r²SCAN+rVV10, without spin-orbit coupling, over all directions gives rock-salt lithium hydride an average electron effective mass of 0.31 m_0.